Relaxed structures from a DFT study of S on C's site at the Si core of the basal 90° Shockley partial in SiC (P63mc)

They can include metastable forms and reference structures, such as a clean host or a free molecule. Learned potentials proposed many of the starting structures, and made any amorphous part.

The defect in the dipole's cell (C447SSi448, charge -2), relaxed in r2SCAN:
896
Lattice="19.5304 -20.1947 -1.4829 17.7455 20.1947 1.5496 0 0 12.3107" pbc="T T T"
C 7.016 -2.983 -0.081
Si 5.339 -2.256 -0.095
C 19.121 -17.969 0.001
Si 20.912 -17.345 -0.011
C 20.992 -15.45 0.006
C 15.7 -15.416 0.021
Si 17.47 -14.799 0.017
Si 22.781 -14.825 0.006
C 17.503 -12.906 0.028
C 22.818 -12.92 0.026
Si 15.734 -12.282 0.032
Si 21.043 -12.285 0.027
Si 26.39 -12.31 0.045
C 10.428 -10.422 0.032
C 15.735 -10.4 0.042
C 21.052 -10.391 0.039
C 26.399 -10.395 0.048
Si 13.96 -9.786 0.042
Si 19.271 -9.76 0.043
Si 24.618 -9.744 0.043
C 8.647 -7.957 0.008
C 24.613 -7.831 0.05
Si 10.419 -7.364 0.04
Si 26.396 -7.173 0.05
C 31.823 -5.325 0.044
Si 6.937 -4.858 -0.029
Si 28.168 -4.587 0.032
C 33.755 -2.816 0.032
C 28.157 -2.621 0.026
Si 31.983 -2.151 0.029
Si 26.175 -2.042 0.048
C 25.745 -0.223 0.05
C 13.939 -7.905 0.054
C 19.247 -7.865 0.054
C 29.975 -7.825 0.054
Si 15.694 -7.262 0.059
Si 21.02 -7.228 0.053
C 10.411 -5.513 0.062
C 15.64 -5.378 0.076
C 20.962 -5.34 0.062
C 26.377 -5.26 0.051
Si 12.138 -4.824 0.081
Si 17.388 -4.729 0.073
Si 22.733 -4.685 0.057
C 12.082 -2.937 0.124
C 17.268 -2.837 0.086
C 22.604 -2.799 0.06
Si 15.476 -2.221 0.106
Si 20.782 -2.183 0.069
C 15.241 -0.336 0.13
C 20.538 -0.303 0.071
Si 18.749 0.321 0.086
Si 10.32 -2.411 0.154
Si 13.421 0.276 0.185
C 9.896 -0.577 0.45
C 8.31 -0.561 1.104
Si 7.893 -2.395 1.444
C 2.945 -0.32 1.435
Si 4.767 0.292 1.379
C 4.946 2.183 1.442
Si 6.782 2.768 1.444
Si 18.26 -17.332 1.546
C 23.663 -15.471 1.54
Si 20.116 -14.811 1.549
Si 7.767 -7.357 1.54
C 7.781 -5.499 1.524
C 4.445 -2.879 1.457
Si 2.723 -2.216 1.467
Si 36.711 0.333 1.545
C 6.823 4.677 1.497
Si 10.429 10.441 1.544
C 15.803 12.307 1.539
C 21.101 12.28 1.538
Si 17.587 12.929 1.535
Si 22.873 12.881 1.538
Si 12.245 12.972 1.536
C 17.652 14.821 1.52
C 22.911 14.76 1.517
Si 19.441 15.449 1.512
Si 14.109 15.483 1.524
C 19.567 17.346 1.486
Si 17.825 17.994 1.496
C 18.338 -15.44 1.553
Si 14.829 -14.784 1.564
C 14.857 -12.898 1.57
C 20.155 -12.912 1.564
C 25.49 -12.944 1.577
Si 13.087 -12.282 1.571
Si 18.384 -12.283 1.569
Si 23.714 -12.292 1.569
C 13.087 -10.411 1.578
C 18.389 -10.395 1.58
C 23.725 -10.389 1.58
Si 11.311 -9.815 1.574
Si 16.611 -9.768 1.583
Si 21.941 -9.752 1.581
Si 27.291 -9.742 1.589
C 11.301 -7.95 1.58
C 16.586 -7.878 1.595
C 21.925 -7.851 1.59
C 27.295 -7.817 1.59
Si 13.052 -7.304 1.594
Si 18.349 -7.243 1.595
Si 23.704 -7.204 1.59
Si 29.08 -7.168 1.592
C 13.016 -5.428 1.616
C 18.289 -5.357 1.608
C 23.66 -5.31 1.595
C 29.094 -5.233 1.589
Si 9.543 -4.923 1.602
Si 14.749 -4.756 1.619
Si 20.049 -4.711 1.603
Si 30.943 -4.68 1.585
Si 25.44 -4.635 1.592
C 14.646 -2.862 1.644
C 19.921 -2.822 1.61
C 31.016 -2.78 1.578
C 25.333 -2.747 1.593
Si 29.158 -2.276 1.584
Si 18.117 -2.201 1.623
Si 34.687 -2.187 1.566
Si 23.468 -2.143 1.598
C 17.897 -0.317 1.631
C 23.156 -0.279 1.599
C 34.919 -0.292 1.56
S 29.67 -0.163 1.578
Si 21.385 0.335 1.607
Si 31.68 0.448 1.571
Si 26.669 0.48 1.59
C 10.507 2.084 1.645
C 15.926 2.201 1.63
C 21.227 2.23 1.6
C 31.615 2.3 1.572
C 26.417 2.372 1.585
Si 12.3 2.768 1.639
Si 17.691 2.835 1.612
Si 22.976 2.868 1.592
Si 33.387 2.899 1.566
Si 28.148 2.984 1.579
C 12.233 4.672 1.597
C 17.606 4.726 1.591
C 22.91 4.76 1.582
C 28.175 4.853 1.578
Si 8.628 5.289 1.56
Si 14.018 5.331 1.593
Si 19.375 5.362 1.584
Si 24.66 5.42 1.58
Si 29.939 5.433 1.577
C 8.637 7.221 1.554
C 13.989 7.239 1.573
C 19.335 7.257 1.571
C 24.637 7.297 1.575
C 29.952 7.311 1.581
Si 12.203 7.865 1.567
Si 17.557 7.877 1.57
Si 22.867 7.887 1.57
Si 28.175 7.909 1.58
C 12.206 9.777 1.552
C 17.549 9.769 1.556
C 22.854 9.763 1.56
Si 15.777 10.405 1.553
Si 21.089 10.392 1.554
Si 26.396 10.371 1.568
C 9.559 -3.091 1.664
Si 12.865 -2.263 1.672
Si 16.094 0.307 1.658
C 12.57 -0.38 1.752
Si 10.703 0.183 1.888
Si 7.495 0.205 2.752
C 5.627 -0.361 2.888
Si 6.937 -4.857 3.048
C 7.016 -2.983 2.997
Si 5.339 -2.256 2.983
Si 2.088 0.32 2.985
C 7.688 2.104 2.972
C 2.253 2.213 3.004
Si 4.063 2.827 2.99
Si 5.933 5.335 3.038
Si 22.075 15.418 3.048
C 16.913 17.359 3.041
C 19.12 -17.97 3.081
Si 20.912 -17.345 3.067
C 20.992 -15.451 3.084
C 15.695 -15.426 3.099
Si 17.464 -14.804 3.095
Si 22.781 -14.825 3.084
C 17.502 -12.909 3.105
C 22.818 -12.921 3.104
Si 15.735 -12.281 3.11
Si 21.043 -12.285 3.105
Si 26.39 -12.31 3.123
C 10.427 -10.421 3.11
C 15.735 -10.4 3.119
C 21.052 -10.391 3.117
C 26.399 -10.395 3.126
Si 13.96 -9.786 3.12
Si 19.271 -9.76 3.121
Si 24.618 -9.744 3.121
C 8.647 -7.956 3.085
C 13.939 -7.905 3.131
C 19.247 -7.865 3.132
C 24.613 -7.831 3.128
C 29.975 -7.825 3.133
Si 10.419 -7.364 3.118
Si 15.694 -7.262 3.136
Si 21.02 -7.228 3.131
Si 26.396 -7.173 3.13
C 10.411 -5.512 3.139
C 20.962 -5.34 3.139
C 26.377 -5.26 3.132
C 31.823 -5.325 3.128
Si 22.733 -4.685 3.136
Si 28.169 -4.587 3.146
C 22.604 -2.799 3.14
C 33.755 -2.816 3.108
C 28.158 -2.621 3.144
Si 20.782 -2.183 3.148
Si 31.984 -2.151 3.121
Si 26.175 -2.042 3.135
C 32.318 -0.265 3.131
C 25.747 -0.222 3.135
Si 34.099 0.347 3.119
Si 24.005 0.359 3.133
C 34.227 2.241 3.104
C 23.843 2.258 3.129
C 28.993 2.408 3.141
Si 9.544 2.692 3.138
Si 20.346 2.848 3.139
Si 25.56 2.948 3.122
Si 30.751 2.926 3.13
C 9.528 4.627 3.116
C 14.929 4.709 3.136
C 20.265 4.737 3.125
C 25.536 4.826 3.117
C 30.812 4.807 3.115
Si 11.319 5.297 3.128
Si 16.706 5.351 3.128
Si 22.027 5.375 3.12
Si 27.294 5.451 3.117
C 11.31 7.221 3.107
C 16.668 7.251 3.111
C 21.99 7.266 3.11
C 27.29 7.32 3.117
Si 9.531 7.868 3.093
Si 14.884 7.872 3.109
Si 20.218 7.879 3.108
Si 25.516 7.902 3.113
C 9.537 9.79 3.083
C 14.882 9.77 3.094
C 20.206 9.765 3.095
C 25.509 9.768 3.107
Si 13.105 10.416 3.089
Si 18.439 10.4 3.092
Si 23.738 10.379 3.097
C 13.13 12.325 3.078
C 18.459 12.296 3.077
C 23.739 12.255 3.081
Si 14.923 12.942 3.076
Si 20.236 12.914 3.073
C 14.985 14.837 3.065
C 20.294 14.804 3.055
Si 16.787 15.463 3.058
C 15.64 -5.378 3.154
Si 12.138 -4.824 3.158
Si 17.388 -4.729 3.15
C 12.082 -2.937 3.202
C 17.268 -2.837 3.163
Si 10.32 -2.411 3.231
Si 15.476 -2.221 3.183
C 15.241 -0.336 3.208
C 20.538 -0.303 3.15
Si 18.749 0.321 3.164
C 13.237 2.169 3.188
C 18.588 2.215 3.152
Si 15.012 2.817 3.167
Si 13.421 0.276 3.263
Si 28.579 0.594 3.384
C 9.896 -0.577 3.528
C 8.31 -0.561 4.181
C 4.445 -2.879 4.535
Si 7.893 -2.395 4.522
Si 2.723 -2.216 4.545
C 2.945 -0.32 4.513
Si 4.767 0.292 4.457
C 4.945 2.183 4.52
Si 6.782 2.768 4.521
Si 18.252 -17.335 4.622
C 23.663 -15.471 4.618
C 18.335 -15.442 4.631
Si 14.83 -14.783 4.641
Si 20.114 -14.813 4.627
C 14.859 -12.896 4.647
C 20.154 -12.913 4.641
Si 13.088 -12.281 4.649
Si 18.383 -12.285 4.646
Si 23.714 -12.292 4.647
Si 7.767 -7.357 4.618
C 7.781 -5.499 4.601
Si 34.687 -2.188 4.647
C 34.927 -0.296 4.649
Si 36.712 0.332 4.627
Si 33.363 2.877 4.646
C 6.823 4.677 4.575
Si 8.628 5.289 4.638
C 8.637 7.221 4.632
C 19.334 7.257 4.649
Si 12.203 7.865 4.645
Si 17.557 7.877 4.647
Si 22.867 7.887 4.648
C 12.206 9.778 4.63
C 17.549 9.769 4.633
C 22.854 9.763 4.637
Si 10.429 10.441 4.622
Si 15.777 10.406 4.63
Si 21.089 10.392 4.632
Si 26.396 10.372 4.645
C 15.803 12.307 4.617
C 21.1 12.28 4.615
Si 17.587 12.929 4.613
Si 22.873 12.882 4.616
Si 12.245 12.972 4.618
C 17.652 14.821 4.598
C 22.911 14.76 4.595
Si 19.441 15.449 4.59
Si 14.109 15.483 4.603
C 19.567 17.346 4.563
Si 17.825 17.994 4.575
C 18.031 19.89 4.563
C 25.49 -12.944 4.655
C 13.087 -10.41 4.656
C 18.388 -10.396 4.657
C 23.725 -10.388 4.658
Si 11.311 -9.814 4.651
Si 16.611 -9.768 4.66
Si 21.941 -9.752 4.658
Si 27.291 -9.741 4.668
C 11.3 -7.95 4.657
C 16.585 -7.878 4.673
C 21.925 -7.851 4.668
C 27.296 -7.817 4.668
Si 13.052 -7.304 4.672
Si 18.349 -7.243 4.673
Si 23.704 -7.203 4.668
Si 29.081 -7.166 4.674
C 13.016 -5.428 4.693
C 18.289 -5.357 4.685
C 23.659 -5.311 4.673
C 29.097 -5.239 4.673
Si 9.543 -4.923 4.68
Si 14.749 -4.756 4.697
Si 20.049 -4.711 4.681
Si 30.93 -4.656 4.665
Si 25.439 -4.634 4.674
C 9.559 -3.091 4.742
C 14.646 -2.862 4.722
C 19.921 -2.822 4.688
C 31.017 -2.761 4.657
C 25.332 -2.748 4.674
Si 12.865 -2.263 4.749
Si 18.117 -2.201 4.701
Si 23.471 -2.142 4.678
Si 29.218 -2.027 4.672
C 17.896 -0.317 4.709
C 23.161 -0.277 4.679
C 29.667 -0.196 4.682
Si 16.094 0.307 4.735
Si 21.388 0.335 4.686
Si 31.42 0.384 4.658
Si 26.592 0.525 4.688
C 10.507 2.084 4.723
C 15.925 2.201 4.708
C 21.229 2.23 4.678
C 31.598 2.272 4.653
C 26.401 2.407 4.672
Si 12.3 2.768 4.716
Si 17.691 2.835 4.69
Si 22.978 2.868 4.67
Si 28.143 3.022 4.682
C 12.233 4.672 4.675
C 17.606 4.726 4.669
C 22.911 4.759 4.66
C 28.169 4.878 4.663
Si 14.018 5.331 4.67
Si 19.375 5.362 4.662
Si 24.662 5.418 4.657
Si 29.941 5.439 4.657
C 13.99 7.239 4.65
C 24.638 7.297 4.652
C 29.953 7.315 4.659
Si 28.175 7.91 4.657
C 12.57 -0.38 4.83
Si 10.703 0.183 4.965
Si 7.496 0.205 5.83
C 5.627 -0.361 5.965
C 7.688 2.104 6.05
Si 20.909 -17.346 6.144
Si 6.937 -4.857 6.126
C 7.016 -2.983 6.074
Si 5.339 -2.256 6.061
Si 2.088 0.32 6.064
C 2.253 2.212 6.082
Si 4.063 2.827 6.068
Si 5.933 5.335 6.116
C 14.985 14.837 6.143
C 20.294 14.804 6.132
Si 22.075 15.418 6.126
Si 16.786 15.463 6.136
C 16.913 17.358 6.119
C 19.117 -17.971 6.157
C 20.99 -15.451 6.161
C 15.696 -15.426 6.177
Si 17.464 -14.804 6.173
Si 22.78 -14.826 6.161
C 17.502 -12.909 6.183
C 22.817 -12.921 6.182
Si 15.735 -12.281 6.187
Si 21.043 -12.285 6.183
Si 26.39 -12.31 6.201
C 10.427 -10.418 6.188
C 15.736 -10.399 6.197
C 21.052 -10.391 6.195
C 26.399 -10.394 6.204
Si 13.96 -9.785 6.197
Si 19.271 -9.76 6.198
Si 24.619 -9.742 6.199
C 8.647 -7.956 6.163
C 13.939 -7.904 6.209
C 19.247 -7.865 6.209
C 24.615 -7.828 6.205
C 29.975 -7.825 6.212
Si 10.419 -7.364 6.196
Si 15.693 -7.262 6.214
Si 21.02 -7.228 6.209
Si 26.4 -7.166 6.207
C 10.411 -5.512 6.217
C 15.64 -5.378 6.231
C 20.962 -5.34 6.217
C 26.383 -5.252 6.209
C 31.82 -5.32 6.203
Si 12.138 -4.824 6.236
Si 17.388 -4.729 6.228
Si 22.733 -4.685 6.214
Si 28.18 -4.552 6.209
C 17.267 -2.837 6.241
C 22.604 -2.799 6.217
C 33.755 -2.815 6.186
C 28.174 -2.589 6.203
Si 20.783 -2.183 6.225
Si 31.981 -2.142 6.195
Si 26.199 -2.042 6.209
C 20.539 -0.304 6.228
C 32.281 -0.264 6.183
C 25.765 -0.222 6.22
Si 18.75 0.321 6.242
Si 34.057 0.345 6.18
Si 24.012 0.36 6.217
Si 28.771 0.524 6.244
C 18.588 2.215 6.229
C 34.221 2.238 6.18
C 23.842 2.259 6.211
C 29.009 2.403 6.2
Si 9.544 2.692 6.215
Si 15.012 2.817 6.244
Si 20.345 2.848 6.216
Si 30.756 2.931 6.194
Si 25.556 2.957 6.212
C 9.528 4.627 6.194
C 14.929 4.709 6.213
C 20.265 4.737 6.202
C 25.534 4.833 6.201
C 30.816 4.815 6.193
Si 11.319 5.297 6.205
Si 16.706 5.352 6.206
Si 22.026 5.376 6.197
Si 27.291 5.462 6.201
C 11.31 7.221 6.185
C 16.668 7.251 6.189
C 21.99 7.266 6.188
C 27.289 7.328 6.197
Si 9.531 7.869 6.171
Si 14.884 7.872 6.187
Si 20.218 7.879 6.185
Si 25.515 7.905 6.191
C 9.537 9.79 6.161
C 14.882 9.77 6.172
C 20.206 9.765 6.173
C 25.508 9.771 6.184
Si 13.106 10.416 6.168
Si 18.438 10.4 6.17
Si 23.737 10.38 6.175
C 13.13 12.325 6.157
C 18.459 12.297 6.154
C 23.739 12.256 6.159
Si 14.923 12.943 6.154
Si 20.236 12.914 6.151
C 12.082 -2.937 6.28
Si 10.32 -2.411 6.309
Si 15.476 -2.221 6.261
C 15.241 -0.336 6.286
Si 13.421 0.276 6.34
C 13.237 2.169 6.266
C 9.896 -0.577 6.605
C 8.311 -0.561 7.259
Si 4.768 0.292 7.534
C 4.446 -2.879 7.612
Si 7.893 -2.395 7.6
Si 2.723 -2.216 7.622
C 2.947 -0.32 7.59
C 4.946 2.183 7.597
Si 6.782 2.768 7.599
C 19.567 17.346 7.641
C 18.032 19.889 7.643
Si 18.252 -17.335 7.699
C 23.663 -15.471 7.695
C 18.335 -15.442 7.709
Si 14.83 -14.783 7.717
Si 20.114 -14.813 7.704
C 14.859 -12.896 7.725
C 20.154 -12.913 7.719
C 25.49 -12.944 7.733
Si 13.088 -12.281 7.727
Si 18.383 -12.285 7.723
Si 23.714 -12.291 7.724
C 13.087 -10.41 7.734
C 18.388 -10.396 7.735
C 23.726 -10.388 7.735
Si 11.311 -9.814 7.73
Si 16.611 -9.768 7.738
Si 21.942 -9.752 7.736
Si 27.291 -9.74 7.745
C 11.3 -7.95 7.736
C 21.926 -7.85 7.745
C 27.297 -7.815 7.745
Si 7.767 -7.357 7.696
Si 13.052 -7.304 7.749
Si 23.706 -7.202 7.745
Si 29.08 -7.159 7.748
C 7.781 -5.499 7.679
C 29.097 -5.231 7.744
Si 30.93 -4.652 7.741
Si 25.442 -4.631 7.748
C 31.018 -2.762 7.733
C 25.337 -2.745 7.748
Si 34.684 -2.185 7.722
Si 29.22 -2.015 7.737
C 34.908 -0.293 7.715
C 29.699 -0.192 7.732
Si 36.701 0.331 7.7
Si 31.434 0.379 7.727
Si 26.689 0.506 7.746
C 31.6 2.274 7.727
C 26.42 2.388 7.741
Si 22.974 2.869 7.747
Si 33.362 2.877 7.721
Si 28.156 3.006 7.734
C 6.823 4.677 7.653
C 17.606 4.726 7.747
C 22.908 4.761 7.738
C 28.173 4.871 7.734
Si 8.628 5.289 7.716
Si 14.018 5.331 7.748
Si 19.375 5.362 7.74
Si 24.657 5.425 7.735
Si 29.941 5.44 7.732
C 8.637 7.221 7.709
C 13.99 7.239 7.728
C 19.335 7.257 7.726
C 24.635 7.302 7.73
C 29.952 7.317 7.737
Si 12.203 7.865 7.722
Si 17.557 7.877 7.725
Si 22.866 7.889 7.726
Si 28.175 7.914 7.735
C 12.206 9.777 7.708
C 17.549 9.769 7.711
C 22.853 9.765 7.715
Si 10.43 10.442 7.701
Si 15.777 10.406 7.708
Si 21.088 10.393 7.709
Si 26.396 10.373 7.723
C 15.803 12.307 7.695
C 21.1 12.281 7.693
Si 17.587 12.929 7.691
Si 22.873 12.882 7.693
Si 12.244 12.977 7.694
C 17.652 14.821 7.676
C 22.912 14.76 7.672
Si 19.441 15.449 7.668
Si 14.105 15.486 7.681
Si 17.824 17.994 7.653
C 16.585 -7.878 7.751
Si 18.349 -7.243 7.751
C 13.016 -5.428 7.771
C 18.289 -5.357 7.763
C 23.66 -5.309 7.75
Si 9.543 -4.923 7.758
Si 14.749 -4.756 7.775
Si 20.049 -4.711 7.759
C 9.559 -3.091 7.82
C 14.646 -2.862 7.8
C 19.92 -2.822 7.765
Si 12.865 -2.263 7.827
Si 18.117 -2.201 7.778
Si 23.475 -2.143 7.754
C 17.896 -0.317 7.786
C 23.164 -0.278 7.754
Si 16.093 0.307 7.813
Si 21.389 0.335 7.762
C 10.507 2.084 7.801
C 15.926 2.201 7.786
C 21.227 2.23 7.755
Si 12.3 2.768 7.794
Si 17.691 2.835 7.768
C 12.233 4.672 7.753
C 12.57 -0.38 7.908
Si 10.703 0.183 8.043
Si 7.496 0.205 8.908
C 5.627 -0.361 9.043
Si 5.339 -2.256 9.138
Si 2.088 0.32 9.138
C 7.688 2.104 9.127
Si 4.063 2.827 9.145
C 19.12 -17.97 9.232
Si 20.912 -17.345 9.221
C 20.992 -15.451 9.239
Si 17.464 -14.804 9.25
Si 22.781 -14.825 9.239
C 8.647 -7.956 9.241
Si 6.937 -4.857 9.204
C 7.016 -2.983 9.152
Si 28.771 0.523 9.221
C 2.253 2.212 9.159
Si 5.933 5.335 9.193
Si 9.531 7.869 9.249
C 9.537 9.79 9.238
C 14.882 9.771 9.249
Si 13.105 10.417 9.245
Si 18.439 10.4 9.247
C 13.13 12.327 9.234
C 18.459 12.297 9.232
C 23.739 12.256 9.237
Si 14.922 12.944 9.232
Si 20.236 12.914 9.229
C 14.983 14.838 9.22
C 20.295 14.804 9.21
Si 22.075 15.418 9.203
Si 16.785 15.464 9.213
C 16.912 17.36 9.196
C 15.695 -15.427 9.254
C 17.502 -12.909 9.261
C 22.818 -12.92 9.259
Si 15.735 -12.281 9.265
Si 21.043 -12.285 9.26
Si 26.39 -12.31 9.278
C 10.427 -10.421 9.266
C 15.735 -10.4 9.275
C 21.052 -10.391 9.272
C 26.399 -10.394 9.28
Si 13.96 -9.786 9.275
Si 19.271 -9.76 9.275
Si 24.619 -9.742 9.276
C 13.939 -7.905 9.287
C 19.247 -7.865 9.287
C 24.615 -7.828 9.283
C 29.975 -7.825 9.286
Si 10.419 -7.364 9.273
Si 15.693 -7.262 9.292
Si 21.02 -7.228 9.286
Si 26.4 -7.166 9.283
C 10.411 -5.512 9.295
C 15.64 -5.378 9.309
C 20.962 -5.34 9.294
C 26.383 -5.252 9.285
C 31.82 -5.32 9.28
Si 12.138 -4.824 9.314
Si 17.388 -4.729 9.306
Si 22.733 -4.685 9.29
Si 28.18 -4.552 9.279
C 17.267 -2.837 9.319
C 22.604 -2.799 9.292
C 33.755 -2.815 9.264
C 28.174 -2.589 9.278
Si 15.476 -2.221 9.339
Si 20.783 -2.183 9.302
Si 31.981 -2.142 9.266
Si 26.199 -2.042 9.284
C 20.539 -0.303 9.303
C 32.281 -0.264 9.268
C 25.764 -0.221 9.275
Si 18.75 0.321 9.319
Si 34.057 0.345 9.255
Si 24.011 0.361 9.288
C 13.237 2.169 9.344
C 18.588 2.215 9.307
C 34.221 2.238 9.258
C 23.842 2.259 9.283
C 29.008 2.403 9.267
Si 9.544 2.692 9.293
Si 15.012 2.817 9.322
Si 20.345 2.848 9.294
Si 30.756 2.931 9.263
Si 25.556 2.957 9.27
C 9.528 4.627 9.272
C 14.929 4.709 9.291
C 20.265 4.738 9.28
C 25.534 4.833 9.271
C 30.816 4.815 9.27
Si 11.319 5.297 9.283
Si 16.706 5.352 9.283
Si 22.026 5.376 9.276
Si 27.291 5.461 9.268
C 11.31 7.22 9.263
C 16.668 7.251 9.266
C 21.99 7.266 9.266
C 27.289 7.328 9.272
Si 14.884 7.872 9.264
Si 20.218 7.879 9.263
Si 25.515 7.905 9.268
C 20.206 9.765 9.251
C 25.508 9.771 9.262
Si 23.737 10.38 9.252
C 12.082 -2.937 9.357
Si 10.32 -2.411 9.387
C 15.241 -0.336 9.363
Si 13.421 0.276 9.418
C 9.896 -0.577 9.683
C 8.311 -0.561 10.337
Si 4.767 0.292 10.612
C 4.446 -2.879 10.69
Si 7.893 -2.395 10.677
Si 2.723 -2.216 10.7
C 2.945 -0.32 10.667
C 4.946 2.183 10.674
Si 6.782 2.768 10.677
C 6.823 4.677 10.73
Si 19.441 15.449 10.745
C 19.567 17.346 10.719
Si 17.824 17.994 10.729
C 18.032 19.889 10.714
Si 18.26 -17.332 10.775
C 23.663 -15.47 10.773
C 18.338 -15.44 10.786
Si 14.829 -14.784 10.793
Si 20.116 -14.811 10.781
C 14.857 -12.898 10.802
C 20.155 -12.912 10.796
C 25.49 -12.944 10.81
Si 13.087 -12.282 10.805
Si 18.384 -12.283 10.8
Si 23.714 -12.292 10.802
C 13.087 -10.411 10.812
C 18.389 -10.395 10.812
C 23.725 -10.388 10.812
Si 11.311 -9.815 10.807
Si 16.611 -9.768 10.816
Si 21.941 -9.752 10.813
Si 27.291 -9.741 10.822
C 11.301 -7.95 10.813
C 16.585 -7.878 10.828
C 21.925 -7.851 10.823
C 27.296 -7.817 10.822
Si 7.767 -7.357 10.773
Si 13.052 -7.304 10.827
Si 18.349 -7.243 10.828
Si 23.704 -7.203 10.822
Si 29.081 -7.166 10.822
C 7.781 -5.499 10.757
C 13.016 -5.429 10.849
C 18.289 -5.357 10.841
C 23.659 -5.311 10.827
C 29.097 -5.239 10.816
Si 9.543 -4.923 10.835
Si 20.049 -4.711 10.836
Si 30.93 -4.656 10.816
Si 25.439 -4.634 10.821
C 19.921 -2.822 10.842
C 31.017 -2.761 10.81
C 25.332 -2.748 10.821
Si 34.687 -2.188 10.796
Si 23.471 -2.142 10.829
Si 29.218 -2.027 10.804
C 23.16 -0.277 10.83
C 34.927 -0.296 10.781
C 29.666 -0.196 10.782
Si 21.388 0.335 10.839
Si 36.712 0.332 10.773
Si 31.419 0.384 10.796
Si 26.587 0.524 10.805
C 21.228 2.23 10.833
C 31.598 2.272 10.802
C 26.4 2.407 10.81
Si 17.691 2.835 10.845
Si 22.978 2.868 10.824
Si 33.363 2.877 10.796
Si 28.143 3.021 10.787
C 12.233 4.672 10.83
C 17.606 4.726 10.825
C 22.911 4.759 10.815
C 28.169 4.877 10.805
Si 8.628 5.289 10.793
Si 14.018 5.331 10.826
Si 19.375 5.362 10.818
Si 24.662 5.418 10.813
Si 29.941 5.439 10.808
C 8.637 7.221 10.787
C 13.99 7.239 10.806
C 19.334 7.257 10.804
C 24.638 7.297 10.808
C 29.953 7.315 10.814
Si 12.203 7.865 10.8
Si 17.557 7.877 10.803
Si 22.867 7.887 10.803
Si 28.175 7.91 10.813
C 12.206 9.777 10.785
C 17.549 9.769 10.789
C 22.854 9.763 10.793
Si 10.43 10.442 10.777
Si 15.777 10.406 10.786
Si 21.089 10.392 10.787
Si 26.396 10.372 10.801
C 15.803 12.307 10.772
C 21.101 12.28 10.771
Si 17.587 12.929 10.768
Si 22.873 12.882 10.771
Si 12.244 12.977 10.77
C 17.652 14.821 10.753
C 22.912 14.76 10.75
Si 14.105 15.486 10.757
Si 14.749 -4.756 10.852
C 9.559 -3.091 10.897
C 14.646 -2.862 10.877
Si 12.865 -2.263 10.905
Si 18.117 -2.201 10.856
C 17.896 -0.317 10.863
Si 16.094 0.307 10.89
C 10.507 2.084 10.878
C 15.925 2.201 10.863
Si 12.3 2.768 10.872
C 12.57 -0.38 10.985
Si 10.703 0.183 11.121
Si 7.495 0.205 11.985
C 5.627 -0.361 12.121
Si 28.581 0.592 12.085
Si 2.088 0.32 12.217
C 7.688 2.104 12.205
C 2.253 2.213 12.237
Si 4.063 2.827 12.223
C 32.318 -0.265 12.319
Si 34.098 0.347 12.315
C 34.227 2.241 12.333
C 28.993 2.407 12.326
Si 30.751 2.926 12.328
C 9.528 4.627 12.349
C 30.812 4.808 12.347
Si 5.933 5.335 12.271
C 11.31 7.221 12.34
C 16.668 7.251 12.344
C 21.99 7.266 12.343
Si 9.531 7.869 12.326
Si 14.884 7.872 12.342
Si 20.218 7.879 12.341
Si 25.516 7.902 12.346
C 9.537 9.79 12.316
C 14.882 9.77 12.327
C 20.206 9.765 12.328
C 25.509 9.768 12.34
Si 13.105 10.416 12.322
Si 18.439 10.4 12.325
Si 23.738 10.379 12.33
C 13.13 12.325 12.31
C 18.459 12.297 12.31
C 23.739 12.255 12.314
Si 14.923 12.943 12.309
Si 20.236 12.914 12.306
C 14.985 14.837 12.297
C 20.294 14.804 12.288
Si 22.075 15.418 12.281
Si 16.786 15.463 12.29
C 16.913 17.358 12.274
Si 24.004 0.36 12.371
C 13.237 2.169 12.421
C 18.588 2.215 12.385
C 23.842 2.258 12.364
Si 9.544 2.692 12.371
Si 15.012 2.817 12.4
Si 20.346 2.848 12.372
Si 25.559 2.948 12.36
C 14.929 4.709 12.369
C 20.265 4.737 12.358
C 25.536 4.826 12.355
Si 11.319 5.297 12.361
Si 16.706 5.351 12.361
Si 22.027 5.375 12.353
Si 27.295 5.451 12.352
C 27.29 7.32 12.352
C 18.031 19.89 13.793
